monoclinic Hf₀.₅Zr₀.₅O₂, space group P21/c, in-plane cell vectors of the polar phase's (011) plane scaled by -3% biaxial strain, own orientation of lowest energy, one special quasi-random Hf₁₆Zr₁₆O₆₄ cell by r²SCAN+rVV10 -> average length of bonds to Hf 2.124 Å
La,W-codoped polar orthorhombic Hf₀.₅Zr₀.₅O₂ (Pca2₁) with 12.5% La and 6.25% W on the cation sites, no applied stress, one SQS realization with cell contents Hf₁₃Zr₁₃La₄W₂O₆₄ by r²SCAN+rVV10 -> average length of bonds to Hf 2.132 Å